{"formula": "rhombohedral MnO₃Zn", "sg": "R3c", "xc": "r2SCAN meta-GGA", "density [g/cm³]": 5.93, "energy above competing phases [meV/atom]": 82, "cohesive energy [eV/atom]": 4.46}
{"formula": "orthorhombic Ge₈Ir₈Nb₃Ta₃V₂", "sg": "Pmm2", "xc": "r2SCAN meta-GGA", "density [g/cm³]": 12.05, "energy above competing phases [meV/atom]": 6, "cohesive energy [eV/atom]": 6.53}
{"formula": "Zr2BeBN", "sg": "R3m", "xc": "DFT (PBEsol)", "density [g/cm³]": 6.27, "energy above competing phases [meV/atom]": -8, "states at Fermi level [per eV per atom]": 0.11}
{"formula": "PtSnS4", "sg": "R-3m", "xc": "r²SCAN+rVV10", "density [g/cm³]": 5.77, "energy above competing phases [meV/atom]": 33, "cohesive energy [eV/atom]": 4.12}
{"formula": "rhombohedral Au₃IK₂S₂", "sg": "R-3m", "xc": "r2SCAN meta-GGA", "density [g/cm³]": 5.86, "energy above competing phases [meV/atom]": 44, "cohesive energy [eV/atom]": 3.17}
{"formula": "cubic C₃Lu₄", "sg": "I-43d", "xc": "r2SCAN meta-GGA", "density [g/cm³]": 11.07, "energy above competing phases [meV/atom]": -1, "cohesive energy [eV/atom]": 6.20}
{"formula": "orthorhombic AgH₂InP₂Sr₂", "sg": "Pccm", "xc": "r2SCAN meta-GGA", "density [g/cm³]": 4.88, "energy above competing phases [meV/atom]": 57, "cohesive energy [eV/atom]": 3.19}
{"formula": "cubic MnPo", "sg": "F-43m", "xc": "r²SCAN+rVV10", "density [g/cm³]": 6.46, "energy above competing phases [meV/atom]": 44, "cohesive energy [eV/atom]": 3.19}